compound  symmetry  case  method  remark  result
Ba3O9ScTi2  P-3m1, no. 164  neutral O-site vacancy (next to 1 Sc and 1 Ti), 30-site supercell  HSE  doubtful  total magnetic moment per cell 0.000 μB
C2Hf3N  P-3m1, no. 164  -  GGA-PBEsol  -  lowest optical phonon frequency at Γ (imaginary shown as negative) 104.4 cm^-1
(001)-oriented palladium phosphide sulfide surface  P213, no. 198  d_slab = 5.8 Å  HSE  -  electron work function 5.26 eV
Sc5Ru4Rh  P4/mmm  -  PET-OMat-S (machine-learned potential)  -  volume 16.6 Å3/atom